When a Ge dangling bond (backed by three O) (charge 0; spin moment 1 μB; 3.6 Å into the amorphous GeO2 from the interface; nearest its centre are Ge at 0.0 Å, O at 1.7 Å and O at 1.8 Å) in a stack of GeO2 on Ge(001) is calculated with PBEsol on HSE06 geometries (remark: atoms' shifts narrowly missed their lab check; one small model of the interface), the change in initial-state Ge 2p binding energy caused by the defect at one atom 0.0 Å from its centre is 0.01 eV, the change in initial-state O 1s binding energy caused by the defect at one atom 1.7 Å from its centre is 0.20 eV, the average initial-state O 1s BE shift due to the defect for 2 atoms 1.8 Å from its center is 0.15 eV, the change in initial-state Ge 2p binding energy caused by the defect at one atom 3.0 Å from its centre is 0.02 eV, the change in initial-state Ge 2p binding energy caused by the defect at one atom 3.2 Å from its centre is 0.03 eV and the change in initial-state Ge 2p binding energy caused by the defect at one atom 3.3 Å from its centre is 0.03 eV.